First-principles data

Task: estimate the SevenNet-0 (machine-learned potential) result for antiperovskite Cu₃ZnN.
Answer: polycrystalline longitudinal sound velocity 4.546 km/s, polycrystalline shear wave velocity 1.713 km/s and θ_D^el 255.0 K

Task: estimate the DFT-PBEsol result for Pt2Ni2Cu3Ru in Fmmm.
Answer: polycrystalline longitudinal sound velocity 5.117 km/s, polycrystalline shear wave velocity 2.558 km/s and θ_D^el 369.3 K

Task: estimate the DFT-PBEsol result for monoclinic Ca₄H₆BrCl in C2/m, monoclinic (remark: doubtful: it relaxed to a cell whose proportions differ from the given one's by over 8%).
Answer: polycrystalline longitudinal sound velocity 5.610 km/s, polycrystalline shear wave velocity 3.316 km/s and θ_D^el 454.1 K

Q: What does SevenNet-0 (machine-learned potential) give for K4Ta3NbO12 in Im-3m?
A: The polycrystalline longitudinal sound velocity is 7.224 km/s, the polycrystalline shear wave velocity is 4.193 km/s and the θ_D^el is 586.8 K.

Task: estimate the DFT-PBEsol result for monoclinic GaAlIn₂As₂PSb in Pm, monoclinic.
Answer: polycrystalline longitudinal sound velocity 4.459 km/s, polycrystalline shear wave velocity 2.446 km/s and θ_D^el 273.3 K

Q: What does DFT-PBEsol give for orthorhombic Sc-Ru-Ga compound Sc₂Ru₃Ga in Cmmm, orthorhombic?
A: The polycrystalline longitudinal sound velocity is 5.605 km/s, the polycrystalline shear wave velocity is 2.862 km/s and the θ_D^el is 387.4 K.

Q: What does DFT-PBEsol give for rhombohedral CsRbK₂BeAs₂ in R3m, rhombohedral?
A: The polycrystalline longitudinal sound velocity is 2.802 km/s, the polycrystalline shear wave velocity is 1.371 km/s and the θ_D^el is 137.8 K.

Q: What does EAM (force field) give for cubic Ti-Ta-W compound TiTaW₂ in F4̄3m, cubic?
A: The polycrystalline longitudinal sound velocity is 4.729 km/s, the polycrystalline shear wave velocity is 2.521 km/s and the θ_D^el is 327.3 K.

Task: estimate the vdW-DF result for K2NaIBr2 in Immm.
Answer: polycrystalline longitudinal sound velocity 3.155 km/s, polycrystalline shear wave velocity 1.751 km/s and θ_D^el 174.3 K

Task: estimate the DFT-PBEsol result for monoclinic Ir-Rh-Al compound IrRhAl₄ in C2/m, monoclinic.
Answer: polycrystalline longitudinal sound velocity 6.383 km/s, polycrystalline shear wave velocity 3.694 km/s and θ_D^el 507.4 K

Q: What does DFT-PBEsol give for tetragonal Mg₂CdZnS₄ (magnesium cadmium zinc sulfide) in P4̄2m, tetragonal?
A: The polycrystalline longitudinal sound velocity is 5.248 km/s, the polycrystalline shear wave velocity is 2.504 km/s and the θ_D^el is 298.4 K.

Task: estimate the PET-OMAD-S (machine-learned potential) result for TiPdSi in F-43m.
Answer: polycrystalline longitudinal sound velocity 6.094 km/s, polycrystalline shear wave velocity 3.007 km/s and θ_D^el 395.9 K